When the Ni(Si) defect in sinoite (Si₂N₂O) (charge -2, spin 1, about C1 symmetry, nucleus: Si with 1 O at 1.65 Å and 3 N at 1.65 to 1.76 Å, 2.99 Å from the atom with the most spin) is calculated with PBEsol on HSE06 geometries (remark: the isotropic part lacks core polarization), the ²⁹Si isotropic hyperfine coupling constant is 2.48 MHz and the ²⁹Si anisotropic hyperfine parameter b (with A∥ = a + 2b) is -0.35 MHz.
When the Ag(Si) defect in 4H-SiC in P6₃mc (4H polytype, charge +1, spin 1, on the hexagonal site of Si, about C1 symmetry, nucleus: Si with 4 C at 1.86 to 1.89 Å, 1.86 Å from the atom with the most spin) is calculated with PBEsol on HSE06 geometries (remark: the isotropic part lacks core polarization), the ²⁹Si isotropic hyperfine coupling constant is 7.14 MHz and the ²⁹Si anisotropic hyperfine parameter b (with A∥ = a + 2b) is 0.02 MHz.
We ran DD-PBE0 on HSE06 geometries on Ti(Si)–Al(Si) in β-Si₃N₄ (charge 0, spin 1/2, about C1 symmetry, nucleus: Si with 4 N at 1.72 to 1.77 Å, 1.77 Å from the atom with the most spin, the lower in isotropic coupling's size of 2 such) (remark: the isotropic part lacks core polarization) and found that its ²⁹Si isotropic hyperfine coupling constant is 24.8 MHz and its ²⁹Si anisotropic hyperfine parameter b (with A∥ = a + 2b) is 0.22 MHz.
We ran PBEsol on HSE06 geometries on Coᵢ–Zn(Si) in Si (charge -1, spin 1, about C3v symmetry, nucleus: Si with 4 Si at 2.34 to 2.37 Å, 4.44 Å from the atom with the most spin, mean of 6 alike) (remark: the isotropic part lacks core polarization) and found that its ²⁹Si isotropic hyperfine coupling constant is -6.17 MHz and its ²⁹Si anisotropic hyperfine parameter b (with A∥ = a + 2b) is -1.03 MHz.